With DFT-r2SCAN, we obtain for a Ga atom (bonded to 4 O at 1.80 to 1.85 Å) (the lower in coupling of 2 such) in InGaZnO4 in the amorphous phase (defect-free, quenched sample 5) (remark: such values missed their lab check; a learned potential made the glass) a C_Q(⁷¹Ga) of 11.6 MHz and an electric field gradient asymmetry parameter of 0.37.